Computed values

formula & case & theory & remark & +2/0 CTL referenced to the VBM of amorphous Si$_3$N$_4$ [eV] \\
\hline
O vacancy near the interface of SiO2 on Si3N4 (model 2) & within a-SiO$_2$, 5.4 Å beyond interface 1, first shell of 2 Si & r2SCAN meta-GGA & one site in one model; one charge is only metastable; its rebonding leaves an atom further out short of a bond; the same calculation in HSE06 missed its lab check & -0.33 \\